1L Sb₂Te₃ on an Ir (111) electrode
functional: r2SCAN+rVV10 with HSE06 band edges
remark: this method failed a lab check: a barrier's change between two contacts, against spectra
Schottky barrier to the conduction band: -0.157 eV
Schottky barrier to the valence band: 0.891 eV

GaP (110)–CoSi₂ interface
functional: DFT (r2SCAN)
specific interface energy γi: 1.42 J m-2

Ga0.5625Al0.4375P/AlP heterojunction on a (001) Ga0.5625Al0.4375P substrate
functional: HSE06+SOC
CBO (AlP − Ga0.5625Al0.4375P): -0.350 eV
VBO (Ga0.5625Al0.4375P − AlP): 0.340 eV
computed Eg(Al₀.₄₃₇₅Ga₀.₅₆₂₅P): 2.23 eV
computed Eg(AlP): 2.22 eV

Fm-3m Pt(110) on Fm-3m Co2MnSi(110)
functional: r2SCAN+rVV10
separation work: 4.70 J m-2
shortest nearest-neighbor distance across the interface: 2.45 Å
Φ(Pt) − Φ(Co₂MnSi): 0.644 eV